Ca3BN3 in P4/mmm by HSE06 + spin-orbit coupling -> intrinsic charge-carrier density (ni, 600 K) 1.9e+14 cm^-3
PtAgAsS2 in Cmc21 by HSE06 + spin-orbit coupling -> intrinsic charge-carrier density (ni, 300 K) 2e+13 cm^-3
ordered SnTe0.25S0.75 in Pm by HSE06 + spin-orbit coupling -> intrinsic charge-carrier density (ni, 300 K) 5.3e+13 cm^-3
ZrTl2S3 in P21/m by HSE06 + spin-orbit coupling -> intrinsic charge-carrier density (ni, 600 K) 1.9e+14 cm^-3
Ca4TiN4 in P-1 by r2SCAN + spin-orbit coupling -> intrinsic charge-carrier density (ni, 900 K) 1.2e+15 cm^-3
orthorhombic cadmium orthostannate by r2SCAN + spin-orbit coupling (remark: The undoped crystal's own electrons and holes change the coefficient by 10 μV/K or more up to 10¹⁸ per cm³ at 900 K, and the second set's often at heavier doping and lower temperature too. Those values hang on the gap, and on giving electrons and holes the same relaxation time. r2SCAN usually makes a gap too narrow. HSE06 gives these bands a gap of 2.05 eV) -> intrinsic charge-carrier density (ni, 600 K) 1.7e+15 cm^-3
PtK2Te2 in Immm by HSE06 + spin-orbit coupling -> intrinsic charge-carrier density (ni, 600 K) 2.3e+14 cm^-3
Ga7Se10 in R32 by r2SCAN + spin-orbit coupling (remark: The holes are so heavy that they may hop rather than move in bands, which the calculation assumes) -> intrinsic charge-carrier density (ni, 900 K) 1.8e+15 cm^-3